DFT results

Formula, Symmetry, Method, Remark, E_f [eV/atom]
In5PAs2Sb2, "Imm2, no. 44", SOGGA, -, -0.08
Pt-Ni compound PtNi7, "Fm-3m, no. 225", RPA@PBEsol, doubtful: it includes the strain energy of another functional's geometry, -0.08
YNi4Ge, Cmmm, hybrid DFT (HSE06), -, -0.49
Co-In compound CoIn2, "P4/mmm, no. 123", DFT (PBEsol), -, -0.02
tin silicide Sn5Si3, "Cm, no. 8", hybrid DFT (HSE06), -, 0.14
Sc-Hf-Nb-Co compound Sc4HfNbCo6, "I4/mmm, no. 139", hybrid DFT (HSE06), -, -0.48
MgCd2SSe2, "P3m1, no. 156", DFT (PBEsol), -, -0.76
Al2STeSe, "Cc, no. 9", MACE-MPA-0 (machine-learned potential), -, -0.77
Pb4HgS3Se2, R3m, MS-B86bl, -, -0.33
lanthanum oxide La4O, "Pm-3m, no. 221", MACE-MPA-0 (machine-learned potential), -, -1.18
yttrium silver telluride YAgTe2, "P-3m1, no. 164", DFT-LDA, -, -0.91
Ga3As2Sb, Pmn21, hybrid DFT (HSE06), doubtful: it includes the strain energy of another functional's geometry, -0.37
Ir-Cd compound Ir5Cd, "P4/mmm, no. 123", hybrid DFT (HSE06), -, 0.08
Pt-In compound Pt5In, "P-62m, no. 189", PET-OMAD-S (machine-learned potential), -, -0.18
K2NaRbAg2Bi2, "Pm, no. 6", DFT-LDA, -, -0.31
InGa5B2P8, R3m, hybrid DFT (HSE06), -, -0.25